Calculated properties

Within PBEsol, Mg migration by the vacancy mechanism in Ni (space group Fm-3m) (path: the lowest for long-range travel, on Ni's site, paired with a vacancy of Ni) (remark: the same calculation in RPBE missed its lab check) is found to have a volume of migration, defined as +∂Em/∂p of 1.5 Å^3, a strain derivative of the migration barrier for biaxial strain in the (111) plane (tensile positive), minimum over orientations of -39 meV/%, a strain derivative of the migration barrier for biaxial strain in the (111) plane (tensile positive), maximum over orientations of -23 meV/%, a lowest (signed) strain coefficient of the migration energy among orientations, under uniaxial tension along [100] of -91 meV/% and an upper limit over orientations of the slope of hopping barrier versus tensile strain, uniaxial loading along [100] of 55 meV/%.
Within HSE06 ΔSCF on r²SCAN+rVV10 geometries, a C atom (in C11H24N3Zr; bonded to 3 H and N; C-N 1.47 Å; one of 4 alike) of reacted ZrCp(NMe2)3 (turned into C11H24N3Zr (with H from the slab, on O)) on Si(100)(2×1) with 0.5 ML OH and 0.5 ML H paired on each dimer, with OH confined to one side of the row (coverage 0.85 per nm²) (remark: not checked against measurements; the surface is metastable, as it has a lower form; other products may be lower) is found to have a C 1s core-level shift relative to C bonded to 3 H and N in gas-phase ZrCp(NMe2)3 of -0.39 eV.
Within detailed balance with unit sticking on r²SCAN+rVV10//rev-vdW-DF2, CH3CHNCH3 on Al-terminated NiAl(100) (remark: the same calculation in rev-vdW-DF2 missed its lab check on binding energies) is found to have a log₁₀ of the desorption rate coefficient in s⁻¹ at 200 °C of -9.4, a log₁₀ of the desorption rate coefficient in s⁻¹ at 300 °C of -4.6 and a log₁₀ of the desorption rate coefficient in s⁻¹ at 400 °C of -1.3.
Within HSE06 on r²SCAN geometries, an In atom (bonded to 5 O; 3.87 Å from the defect) at an O vacancy holding two H (charge +2; as one H on metal and a hydroxyl; the missing O was bonded to 3 Ga; nearest metals Ga at 1.9 Å, Ga at 2.2 Å, Ga at 2.3 Å, In at 3.5 Å and Ga at 3.7 Å) in amorphous In-Ga oxide (In:Ga = 1:5) (remark: such values missed their lab check, which had only other elements; a learned potential made the glass) is found to have an indium-115 quadrupolar coupling C_Q of -307 MHz.